Computed values

We ran revPBE on zirconium(III) chloride in P6$_{3}$/mcm (remark: it relaxed far from the starting structure) and found that its spin moment of Zr is 0.00 μB.